PtSSe(Se-Pt-S)/PtSe$_{2}$ on sliding AbC AbC → AbC BcA, PtSSe on top and its atoms listed from the bottom, atomic planes listed from the bottom, A/B/C for anions, layers strained to share one in-plane unit cell
functional: DFT-LDA
remark: not checked against measurements
in-plane lattice parameter a: 3.636 angstrom
change in the electrostatic potential offset (upper vacuum plateau minus lower): -20.3 mV
magnitude of ΔP_2D/2 on switching (out-of-plane dipole per unit area): 0.090 pC/m
energy barrier for sliding out of AbC AbC stacking: 76.18 meV per unit cell
interlayer sliding barrier per area (AbC AbC start): 6.653 meV/Å^2
sliding energy barrier from AbC BcA stacking: 7.96 meV per unit cell

AbA/BcB/CaC/AbA/BcB/AbA-stacked 6-layer WS$_{2}$, atomic planes listed from the bottom, A/B/C for anions and a/b/c for cations
functional: optB86b-vdW
remark: not checked against measurements
unit-cell parameter frozen at the single-layer value: 3.168 angstrom
potential step (top vacuum minus bottom vacuum): -172.9 mV
perpendicular 2D polarization P$_{⊥}$ (positive from bottom to top): -1.531 pC/m

MoS$_{2}$ (6 layers) in stacking configuration AbA→BcB→CaC→AbA→CaC→BcB, atomic planes listed from the bottom, A/B/C for anions and a/b/c for cations
functional: r²SCAN+rVV10
unit-cell parameter frozen at the single-layer value: 3.171 angstrom
potential step (top vacuum minus bottom vacuum): -56.6 mV
perpendicular 2D polarization P$_{⊥}$ (positive from bottom to top): -0.501 pC/m

a parallel bilayer of CdBr2 sliding from AbC AbC to AbC BcA stacking, sites lettered from the bottom, anions in capitals
functional: optB86b-vdW
remark: not checked against measurements
unit-cell parameter frozen at the single-layer value: 3.967 angstrom

ZrSSe(S-Zr-Se)/ZrS$_{2}$ on sliding AbC AbC → AbC BcA, ZrSSe on top and its atoms listed from the bottom, atomic planes listed from the bottom, A/B/C for anions, layers strained to share one in-plane unit cell
functional: DFT-LDA
remark: not checked against measurements
in-plane lattice parameter a: 3.631 angstrom
change in the electrostatic potential offset (upper vacuum plateau minus lower): -8.1 mV
magnitude of ΔP_2D/2 on switching (out-of-plane dipole per unit area): 0.036 pC/m
energy barrier for sliding out of AbC AbC stacking: 40.20 meV per unit cell
interlayer sliding barrier per area (AbC AbC start): 3.520 meV/Å^2
sliding energy barrier from AbC BcA stacking: 0.43 meV per unit cell

bilayer of GaSe-type Ga2SeTe (Te-Ga-Ga-Se from the bottom) on GaSe-type Ga2SeTe (Se-Ga-Ga-Te from the bottom) sliding from AbbA BaaB to AbbA CbbC stacking, atomic planes listed from the bottom, A/B/C for anions and a/b/c for cations
functional: rev-vdW-DF2
remark: not checked against measurements
unit-cell parameter frozen at the single-layer value: 3.945 angstrom

bilayer of PtSSe (Se-Pt-S from the bottom) on GaS sliding from AbbA BaC to AbbA CbA stacking, atomic planes listed from the bottom, A/B/C for anions, layers strained to share one in-plane unit cell
functional: rev-vdW-DF2
remark: not checked against measurements
in-plane lattice parameter a: 3.614 angstrom
change in the electrostatic potential offset (upper vacuum plateau minus lower): -66.1 mV
magnitude of ΔP_2D/2 on switching (out-of-plane dipole per unit area): 0.293 pC/m